PbSnSe$_{2}$, 2D form, two layers, turned 180°, Pb over Sn
functional: HSE06
calculated band gap: 0.00 eV